{"compound": "tetragonal CoPd4Zn", "space_group": "P4/mmm", "system": "at 6 GPa", "method": "DFT-r2SCAN", "remark": "doubtful: the cell isn't fully relaxed", "electronic DOS in a window of about ±0.2 eV centered on the Fermi energy [states/eV per atom]": 0.646, "spin polarization near the Fermi level [%]": -56.02, "maximum site-projected spin moment [μ_B]": 2.301, "element-resolved orbital moment for the most magnetic element [μ_B]": 0.092}
{"compound": "CdHg2ZnTe4", "space_group": "I-4", "method": "DFT (LDA)", "remark": "doubtful: it includes the strain energy of another functional's geometry", "heat of formation [eV/atom]": -0.3}